With PBEsol+DMFT, we obtain for a neutral vacant Co site (Va_{Co}) in CoMoP in Pnma (24-atom cell) a largest lasting moment of a d shell in the paramagnet of 0.208 μB and a largest instantaneous moment of a d shell of 1.766 μB.
With PBEsol+DMFT, we obtain for O6Pb2RuTa in R-3 a largest lasting moment of a d shell in the paramagnet of 0.874 μB and a largest instantaneous moment of a d shell of 1.372 μB.
Calculations on A15 PtTi3 with PBEsol+DMFT yield a largest lasting moment of a d shell in the paramagnet of 0.197 μB and a largest instantaneous moment of a d shell of 1.642 μB.
With PBEsol+DMFT, we obtain for substitutional Cr on the Mn site (Cr_{Mn}) (next to 6 Co and 2 Mn) in Co3Mn4 in R-3 (1 in 16) a largest lasting moment of a d shell in the paramagnet of 3.331 μB and a largest instantaneous moment of a d shell of 3.542 μB.
With PBEsol+DMFT, we obtain for B4SrTi in Cmmm a largest lasting moment of a d shell in the paramagnet of 0.036 μB, a largest instantaneous moment of a d shell of 1.516 μB and a mass enhancement of the quasiparticles of 1.036.
With PBEsol+DMFT, we obtain for a (110) film of Zr3Ti2Zn (about 9 Å thick) a largest lasting moment of a d shell in the paramagnet of 0.322 μB, a largest instantaneous moment of a d shell of 1.699 μB and a mass enhancement of the quasiparticles of 1.123.
Calculations on CoFe3P4 in Pm with PBEsol+DMFT yield a largest lasting moment of a d shell in the paramagnet of 0.304 μB and a largest instantaneous moment of a d shell of 1.630 μB.
Calculations on substitutional Fe on the Ru site (Fe_{Ru}) in Ca2LaO6Ru in R-3 (1 in 4) with PBEsol+DMFT yield a largest lasting moment of a d shell in the paramagnet of 3.047 μB and a largest instantaneous moment of a d shell of 3.282 μB.
With PBEsol+DMFT, we obtain for FeGaRhZr in F-43m a largest lasting moment of a d shell in the paramagnet of 0.204 μB, a largest instantaneous moment of a d shell of 1.726 μB and a mass enhancement of the quasiparticles of 1.454.
With PBEsol+DMFT, we obtain for substitutional O on the B site (O_{B}) in BFe4Lu in P6/mmm (1 in 6) a largest lasting moment of a d shell in the paramagnet of 1.702 μB and a largest instantaneous moment of a d shell of 2.300 μB.
With PBEsol+DMFT, we obtain for Pd7Te in Fm-3m a largest lasting moment of a d shell in the paramagnet of 0.095 μB and a largest instantaneous moment of a d shell of 0.668 μB.
With PBEsol+DMFT, we obtain for MnNi6Zn in P-6m2 a largest lasting moment of a d shell in the paramagnet of 3.387 μB and a largest instantaneous moment of a d shell of 3.574 μB.
With PBEsol+DMFT, we obtain for substitutional Sn on the Fe site (Sn_{Fe}) in cubic BaFeO3 (1 in 8) a largest lasting moment of a d shell in the paramagnet of 4.172 μB and a largest instantaneous moment of a d shell of 4.273 μB.
With PBEsol+DMFT, we obtain for substitutional Pd on the Co site (Pd_{Co}) (site 4 of 6) in Co3Ru2 in P3m1 (16.7% Pd) a largest lasting moment of a d shell in the paramagnet of 1.085 μB and a largest instantaneous moment of a d shell of 1.717 μB.
With PBEsol+DMFT, we obtain for a (100)-oriented Cr2O8Sr3 surface in C2 (12.9 Å film) a largest lasting moment of a d shell in the paramagnet of 1.752 μB, a largest instantaneous moment of a d shell of 2.198 μB and a mass enhancement of the quasiparticles of 4.207.
Calculations on Al3CoSc4 in P4/mmm with PBEsol+DMFT yield a largest lasting moment of a d shell in the paramagnet of 0.490 μB and a largest instantaneous moment of a d shell of 1.514 μB.